The (10-10) surface of murchisite (Cr5S6) [P-31c] (ending in Cr3S4 over Cr4S4) was studied in DFT (r2SCAN), where its surface energy σ equals 0.78 J/m².